DFT (PBEsol) predicts that a Cd-on-Mg substitution (Cd$_\text{Mg}$) in CaMgSn [No. 62] (doped with 12.5% cadmium) has an electronic density of states near the Fermi level (within about 0.4 eV) of 0.201 states/eV per atom.
DFT (PBEsol) predicts that a neutral missing Pd atom (v$_\text{Pd}$) (site 4 of 4) in Zr$_2$Pd$_9$Cu [No. 123] (24-atom supercell) has an electronic density of states near the Fermi level (within about 0.4 eV) of 0.609 states/eV per atom.
DFT-LDA gives a neutral native Ti interstitial (Ti$_\text{i}$) in Ti$_8$CO$_4$ [No. 115] (26-atom supercell) an electronic density of states near the Fermi level (within about 0.4 eV) of 0.607 states/eV per atom.
vdW-DF predicts that a Sb-on-Sn substitution (Sb$_\text{Sn}$) in BaPtGaSn$_2$ [No. 107] (doped with 25% antimony) has an electronic density of states near the Fermi level (within about 0.4 eV) of 0.354 states/eV per atom.
HSE06 hybrid DFT gives a Zn-on-Pd substitution (Zn$_\text{Pd}$) (site 1 of 4) in YNb$_2$Pd$_9$ [No. 139] (site fraction 1/18) an electronic density of states near the Fermi level (within about 0.4 eV) of 0.323 states/eV per atom.
r2SCAN meta-GGA gives Ge substituting for Ga in LaRhGa [P4/nmm] (1 in 8) an electronic density of states near the Fermi level (within about 0.4 eV) of 0.657 states/eV per atom.
r2SCAN+rVV10+SOC gives a neutral Pd antisite on the La site (Pd$_\text{La}$) (18-fold site) in LaPdNi$_3$B [No. 191] (36-atom supercell) an electronic density of states near the Fermi level (within about 0.4 eV) of 0.404 states/eV per atom.
DFT (PBEsol) gives F substituting for N (site 2 of 2) in Sc5MoN6 [C2/m] (1 in 18) an electronic density of states near the Fermi level (within about 0.4 eV) of 0.328 states/eV per atom.